Simulation summary

[DFT-HSE06] tetragonal AgAuF4 (I4/mcm): computed band gap = 2.5 eV
[DD-r²SCANH with spin-orbit coupling] rhombohedral Ba2Be2SnO6 (R-3m): computed band gap = 6.2 eV
[DFT-HSE06] KLi2Bi (Fm-3m): computed least direct gap = 1.22 eV, density = 4.43 g/cm³, energy above competing phases = 68 meV/atom
[DFT-r2SCAN] rhombohedral BaGd2Th2O8 (R-3m): density = 8.60 g/cm³, energy above competing phases = 55 meV/atom, cohesive energy = 7.19 eV/atom